Computed values

Within optB86b-vdW on r2SCAN geometries, Cd migration by the vacancy mechanism in MoP (P-6m2) (on P's site, paired with a vacancy of P) (remark: not checked against measurements; activation energies built on it missed their lab check) is found to have an activation energy for migration within the (001) plane of 1.81 eV, an upper bound on the barrier to 3D long-range migration, Em of 4.39 eV and a peak energy of the highest impurity–vacancy exchange step, measured from the most strongly bound impurity–vacancy pair of 1.71 eV.